Simulation summary

Si(111) with an on-top H monolayer (one per top Si) in which Br replaces H at an areal density of 0.9 nm⁻², recoil ejection of Br from the surface, outermost Br atom with 1 Br-Si bond to the surface, 4.775 eV recoil along the outward surface normal, 1.15 nm² cell, 0 K, single trajectory by r2SCAN molecular dynamics => magnetic moment from the spin density inside the Br's atomic spheres at a simulation time of 16.19 fs 0.00 μ_B, magnetic moment from the spin density inside the Br's atomic spheres at a simulation time of 33.79 fs 0.00 μ_B, magnetic moment from the spin density inside the Br's atomic spheres at a simulation time of 55.79 fs 0.00 μ_B, magnetic moment from the spin density inside the Br's atomic spheres at a simulation time of 82.19 fs 0.00 μ_B, magnetic moment from the spin density inside the Br's atomic spheres at a simulation time of 115.19 fs 0.40 μ_B